PET-OMat-S (machine-learned potential) gives InAl$_{3}$N$_{3}$P [Amm2, no. 38] (same cell size and shape as GaAl$_{3}$N$_{3}$P) a min. optical phonon freq. at Γ (imag. as negative) of 64.61 1/cm.
r²SCAN gives ordered In$_{0.5}$Ga$_{0.5}$P [Cmmm, no. 65] a min. optical phonon freq. at Γ (imag. as negative) of 25.68 1/cm, a direction-averaged optical dielectric constant of 8.972 and a mean long-wavelength refractive index of 2.995.
r²SCAN gives RbBrF$_{6}$ [R$\bar{3}$m, no. 166] (+3% equibiaxial strain in (10$\bar{1}$0)) a min. optical phonon freq. at Γ (imag. as negative) of -33.57 1/cm.
HSE06 predicts that Hg3TeS2 [C2] (on the lattice of Cd3TeS2) has a min. optical phonon freq. at Γ (imag. as negative) of 22.90 1/cm.
r²SCAN predicts that Cd$_{3}$Mg$_{3}$S$_{5}$Te [P3m1, no. 156] has a min. optical phonon freq. at Γ (imag. as negative) of 21.34 1/cm.
EAM (force field) gives Ni$_{2}$CuMg$_{3}$ [P$\bar{3}$m1, no. 164] a min. optical phonon freq. at Γ (imag. as negative) of 61.08 1/cm.
GFN1-xTB (tight binding) gives 3R-MoSe$_{2}$ (-2% axial strain in the [11$\bar{2}$0] direction) (remark: doubtful: it relaxed to a cell whose proportions differ from the given one's by over 8%) a min. optical phonon freq. at Γ (imag. as negative) of 130.6 1/cm.
HSE06 gives LiO$_{8}$ [Cm, no. 8] (under 6 GPa) a min. optical phonon freq. at Γ (imag. as negative) of 56.63 1/cm.
PET-OMat-S (machine-learned potential) predicts that AgInSn [Cm, no. 8] has a min. optical phonon freq. at Γ (imag. as negative) of 34.64 1/cm.
rVV10 predicts that Nb$_{3}$MoS$_{8}$ [R3m, no. 160] (+1.5% equibiaxial strain in (0001)) has a min. optical phonon freq. at Γ (imag. as negative) of 82.30 1/cm.
PET-OMat-S (machine-learned potential) gives MoRh2Cu [Pmmm] a min. optical phonon freq. at Γ (imag. as negative) of 116.0 1/cm.
MACE-MPA-0 (machine-learned potential) predicts that CdZn4STe4 [I-4] has a min. optical phonon freq. at Γ (imag. as negative) of 54.61 1/cm.